HSE06+rVV10 on r2SCAN+rVV10 geometries gives one Ti atom on a free-standing 1H-WS2 monolayer with an S tetravacancy, two adjacent sites vacant in both the top and bottom faces (where it lands, in a periodic sheet of 77 atoms) a highest occupied level relative to vacuum on the atom side of -5.66 eV and an E_LUMO vs. vacuum level on the side with the atom of -4.25 eV.
LAK gives L12 TaIr3 (space group Pm-3m, No. 221) (remark: not checked against measurements) a total Fermi surface area, summed over both spins of 21.0 Å⁻², a ⟨vF⟩ of 8.19 ×10⁵ m/s and a g(EF), electronic density of states per atom at the Fermi level of 0.252 states/(eV atom).
transition-state theory on r2SCAN+rVV10 predicts that the reaction SiCl2(g) + H* → SiHCl2* (insertion in a surface bond) at a surface Si atom on H-covered Si0.75Ge0.25(001)-2×1, strained to the lattice of Si (−1.0%) (2.36 nm² cell) (remark: not checked against measurements; one random arrangement of the alloy) has a lg(r/s⁻¹) per free surface site, gas → TS, 1 Torr, 400 °C of 1.3, a lg(r/s⁻¹) per free surface site, gas → TS, 1 Torr, 600 °C of 1.4, a lg(r/s⁻¹) per free surface site, gas → TS, 1 Torr, 800 °C of 1.5, a lg(r/s⁻¹) per free surface site, gas → TS, 1 Torr, 1000 °C of 1.6, a log k (base 10, s⁻¹) referenced to the adsorbed state, T = 400 °C of 8.1 and a log k (base 10, s⁻¹) referenced to the adsorbed state, T = 600 °C of 9.0.
RPBE//rev-vdW-DF2 gives the reaction Ir(CH2CHCH2)(CO)* → Ir(CO)* + CH2CHCH2* on Ir(211) (remark: this method puts whole depositions too far uphill) a reaction energy at infinite separation of the adsorbed species of -0.51 eV.
RPBE on r2SCAN+rVV10 geometries predicts that a short-circuited Ir(001)/BaTiO3(001)/Ir(001) capacitor with a tetragonal P4mm film (16 cation planes thick, ending in TiO2 below and BaO above, fcc Ir strained to fit the film, abrupt single-domain model, polarized away from the top interface) (remark: the same calculation in HSE06 missed its lab check; carriers spilled into the film in r2SCAN+rVV10, so barriers and fields reflect a pinned band edge, not the interface) has a φBn at the interface where P points from the electrode into the film of -0.09 eV, a Φn (P pointing toward the interface) of -0.23 eV, a φBp at the interface where P points from the electrode into the film of 1.98 eV and a Φp (P pointing toward the interface) of 2.13 eV.
r2SCAN+rVV10 gives the reaction Si-CH3 + NH3 → Si-NH2 + CH4 of one molecule with one Si-CH3 bond in Si27C18O45H54 supercell representing low-k OSG (SiCOH) with 2 terminal methyls per 3 Si (lowest found in a search over such bonds) (remark: barely checked against measurements; the glass is a bond-switching model; probably about 0.2 eV too low, to judge by coupled cluster on molecules) a transition state energy ETS (referenced to the free gas and pristine glass) of 1.76 eV.
r2SCAN predicts that CoSi2 (space group Fm-3m) (fluorite-type structure, in shear on (001) along [100], other stresses relaxed) (remark: past the first instability in r2SCAN) has a lowest phonon frequency on a small supercell's q-grid at shear strain γ = 10.5% (zone-center acoustic modes omitted, negative for an unstable mode) of -2.03 THz, a lowest phonon frequency on a small supercell's q-grid at shear strain γ = 14% (zone-center acoustic modes omitted, negative for an unstable mode) of -3.53 THz, a lowest phonon frequency on a small supercell's q-grid at shear strain γ = 17.5% (zone-center acoustic modes omitted, negative for an unstable mode) of -4.97 THz and a lowest phonon frequency on a small supercell's q-grid at shear strain γ = 28% (zone-center acoustic modes omitted, negative for an unstable mode) of -6.22 THz.
r2SCAN with HSE06 band edges predicts that Ir incorporated on the Ga sublattice (Ir_Ga) in indium gallium zinc oxide (space group R3m, No. 160) (in the growth that favours it most, with chemical potentials relative to the elements of 0 eV for Ir and -3.27 eV for Ga) (remark: the defect may not keep this charge in a larger cell; not checked against measurements) has an energy of formation for net charge -2 with the electron chemical potential at the VBM of 9.27 eV.
r2SCAN-D4//ωB97X-D3(BJ) predicts that the gas-phase dissociative ionization e⁻ + Al(OiPr)2 → Al(OiPr) + OiPr⁺ (rearranged) + 2 e⁻ (remark: not checked against measurements) has a 0 K thermochemical limit for the reaction of 8.58 eV.
HISS gives interstitial C near the interface of SiO2 on 4H-SiC(1-100) (0.2 Å into the 4H-SiC from interface 1, bonded to 1 C + 1 O at charge +2, bonded to 1 C + 1 O + 1 Si at charge -4, Fermi level at the VBM of 4H-SiC, against graphite) (remark: one site in one model; includes a wider rearrangement of the stack; not converged with the cell's size; an unsure charge correction; its depth differs with its charge; not checked against measurements) a defect formation energy in charge state -3 of 9.56 eV and a defect formation energy in charge state -4 of 13.49 eV.
r2SCAN gives a Zn atom (neighbours O at 1.87, 1.89 and 2.09 Å; nearest metal Ga at 2.97 Å; 2.06 Å from the defect) at an O vacancy (charge +1; the missing O was bonded to 1 In, 1 Ga and 2 Zn; nearest metals Ga at 1.7 Å, Zn at 2.1 Å, Zn at 2.2 Å, In at 2.4 Å and Zn at 3.5 Å) in a-In–Ga–Zn–O with cation ratio In:Ga:Zn = 4:2:3 (remark: a learned potential made the glass; this form is never the stable one in HSE06) a s-channel spin population in the atom's projector augmented-wave sphere of 0.004 electrons, a p spin population ρp inside the atom's PAW sphere of 0.015 electrons and a d contribution to the atomic spin moment inside the PAW sphere of 0.020 electrons.
ωB97M-V/SMD//B3LYP-D4 gives the fourth intermediate in the aqueous cleavage of the Si-O bond of SiF3-OSiH3 (a cluster model of SiO2) by H2PO4⁻ (3 further explicit waters, etchant at 1 mol/L, associative path; at this point: adduct) a Wiberg bond order (WBO) of the silicon–oxygen bond to the leaving group of 0.37, a net atomic charge of the silicon centre from intrinsic atomic orbitals of 1.94 e and an IAO-derived partial atomic charge on the O being displaced of -0.84 e.
optB88-vdW//rev-vdW-DF2 predicts that the reaction BH2N(CH3)2* → N(CH3)2* + BH2* on Mo(110) (remark: the same calculation in rev-vdW-DF2 missed its lab check) has an ETS − EIS, with the adsorbed reactant as initial state of 1.22 eV and an Ea,app (from the gas-phase reactant) of -1.17 eV.
r2SCAN-D4/SMD//B3LYP-D4 gives the aqueous cleavage of the Si-O bond of Si((CH2)3NH2)(OH)2-OSiH3 (a cluster model of a low-k film or a silane's monolayer) by HF with H3O⁺ (3 further explicit waters, etchant at 1 mol/L, its parts already together, associative path) (remark: this method missed its lab check; the change with temperature is unreliable) a base-10 logarithm of the per-bond Eyring rate in s⁻¹ at 80 °C and a pre-associated etchant concentration of 1 mol L⁻¹ of 6.2.
rev-vdW-DF2 gives the loss of one H atom from adsorbed CNH to the Al/Ir-terminated IrAl(110) surface, leaving CN* and H* (remark: this method missed its lab check) an ETS − EIS, with the adsorbed reactant as initial state of 0.95 eV.
optB88-vdW//r2SCAN+rVV10 gives dimethylbis(methylcyclopentadienyl)hafnium adsorbed on amorphous Si3N4 with 4.3 NH2 and 4.3 NH per nm² (2.33 nm² cell) (remark: not checked against measurements; one patch of a glass that a learned potential made; the slab has a lower form) an E_ads of the molecule (negative = bound) of -1.00 eV.